Simulation summary

DFT-r2SCAN run on Ge10SiC (Cm), neutral Si interstitial, 36-atom cell finished: density of electronic states g(E) within roughly 0.4 eV on either side of the Fermi level = 0.055 states/eV per atom
r2SCAN+SOC run on ordered Hf0.5Zr0.5SeTe (P-3m1, trigonal) finished: density of electronic states g(E) within roughly 0.4 eV on either side of the Fermi level = 0.174 states/eV per atom
r2SCAN+rVV10 run on cubic Cr2CuO4, neutral Cr_Cu center, simulation box of 28 atoms finished: density of electronic states g(E) within roughly 0.4 eV on either side of the Fermi level = 0.413 states/eV per atom, spin polarization ratio near the Fermi energy = 98.96 %, M_tot per cell = 25 Bohr magnetons, largest on-site spin moment = 2.525 Bohr magnetons
DFT-PBEsol run on CGaTi2 MAX phase, Cu_Ga center, Cu doping level: 25% finished: density of electronic states g(E) within roughly 0.4 eV on either side of the Fermi level = 0.508 states/eV per atom
r2SCAN+SOC run on Ba5Ga5Sn (P-6m2, hexagonal), Hf_Ba center (14-fold site), 1-in-15 replacement finished: density of electronic states g(E) within roughly 0.4 eV on either side of the Fermi level = 0.362 states/eV per atom
r2SCAN+D3(BJ)-ATM run on NbAgIn2 (P4/mmm) finished: density of electronic states g(E) within roughly 0.4 eV on either side of the Fermi level = 0.314 states/eV per atom
rMS-RPBEl run on In3Ti5 (P6_3/mcm, hexagonal), Mg_In center, 1-in-12 replacement finished: density of electronic states g(E) within roughly 0.4 eV on either side of the Fermi level = 1.200 states/eV per atom
DFT-PBEsol run on Ca4Ga2In2NP3 (I4mm, tetragonal) (remark: doubtful) finished: density of electronic states g(E) within roughly 0.4 eV on either side of the Fermi level = 0.268 states/eV per atom
AM05 run on C2SiTi3 (P6_3/mmc, hexagonal), Li_Ti center (6-fold site), Li doping level: 16.7% finished: density of electronic states g(E) within roughly 0.4 eV on either side of the Fermi level = 0.343 states/eV per atom
HISS run on NZr6 (C2/m, monoclinic), P_N center, 1-in-4 replacement finished: density of electronic states g(E) within roughly 0.4 eV on either side of the Fermi level = 0.498 states/eV per atom
DFT (LDA) run on GaMgSr (Pnma, orthorhombic) finished: density of electronic states g(E) within roughly 0.4 eV on either side of the Fermi level = 0.715 states/eV per atom
DFT-PBEsol run on W2RuCuAl4 (Pmm2), Zn substituting for Al (next to 6 Al, 2 Cu and 4 W), 1 in 16 (remark: doubtful: the cells may differ in a second way, such as a distortion that only some of them made, so their differences needn't come from the stated change) finished: density of electronic states g(E) within roughly 0.4 eV on either side of the Fermi level = 0.537 states/eV per atom
HSE03 run on AgAl2Sc2 (P4/mbm, tetragonal), neutral v_Ag center, simulation box of 30 atoms finished: density of electronic states g(E) within roughly 0.4 eV on either side of the Fermi level = 0.576 states/eV per atom
MS-PBEl run on ScHfZr2 (Pnma), Ta substituting for Zr (site 2 of 2), 1 in 16 finished: density of electronic states g(E) within roughly 0.4 eV on either side of the Fermi level = 0.956 states/eV per atom
DFT-r2SCAN run on Hf4InN2Zn (P-6m2, hexagonal), Al_Zn center, 1-in-4 replacement finished: density of electronic states g(E) within roughly 0.4 eV on either side of the Fermi level = 0.313 states/eV per atom
DFT-HSE06 run on MoNi4Ru6Ta5 (Fmm2, orthorhombic) finished: density of electronic states g(E) within roughly 0.4 eV on either side of the Fermi level = 0.703 states/eV per atom
DFT-HSE06 run on GaPd2 (P-1, triclinic) finished: density of electronic states g(E) within roughly 0.4 eV on either side of the Fermi level = 0.235 states/eV per atom
DFT-r2SCAN run on Ir2PdY4 (R-3m, rhombohedral), Zr_Y center (7-fold site), 1-in-16 replacement finished: density of electronic states g(E) within roughly 0.4 eV on either side of the Fermi level = 0.506 states/eV per atom
DFT-PBEsol run on AlGa4Rh (I4/mcm, tetragonal) finished: density of electronic states g(E) within roughly 0.4 eV on either side of the Fermi level = 0.355 states/eV per atom, ω_max(Γ) of the simulation cell = 407.2 cm-1
DFT-r2SCAN run on Zr6FeSb2 (P-62m), Ti substituting for Zr (13-fold site), 2.78% Ti finished: density of electronic states g(E) within roughly 0.4 eV on either side of the Fermi level = 0.912 states/eV per atom
r2SCAN+rVV10 run on SiTa2 (I4/mcm, tetragonal), Pb_Ta center, 1-in-16 replacement finished: density of electronic states g(E) within roughly 0.4 eV on either side of the Fermi level = 0.529 states/eV per atom
DFT-HSE06 run on YPo (Fm-3m), neutral Y vacancy, 32-atom cell finished: density of electronic states g(E) within roughly 0.4 eV on either side of the Fermi level = 0.561 states/eV per atom
DFT (LDA) run on CdCs2F6K (C2/m, monoclinic), neutral Cd_i center, simulation box of 30 atoms finished: density of electronic states g(E) within roughly 0.4 eV on either side of the Fermi level = 0.382 states/eV per atom
DFT-r2SCAN run on CaCuMg (Pbcm, orthorhombic) finished: density of electronic states g(E) within roughly 0.4 eV on either side of the Fermi level = 0.508 states/eV per atom, Hill shear modulus = 21.58 GPa, polycrystalline Young's modulus (Hill) = 55.16 GPa, Voigt-Reuss-Hill Poisson ratio ν_VRH = 0.278, longitudinal wave velocity of the polycrystalline aggregate = 4.773 km/s, polycrystalline transverse sound velocity = 2.646 km/s